DFT results

V at the coincidence interface of Mo(001) with TiN(001), most stable site, one solute atom per 0.79 nm², matched at 8:9 surface cells, rotated by 45°, TiN strained by -0.7% and -0.7% by r2SCAN (remark: an idealized interface, with no sites tried inside the TiN) -> nearest N neighbour distance from the V solute 1.94 angstrom, nearest Mo neighbour distance from the V solute 2.49 angstrom, q_Bader of the V solute 0.64 e, Hirshfeld magnetic moment of the vanadium solute 0.00 μ_B, Voronoi volume VV of solute V 14.3 Å³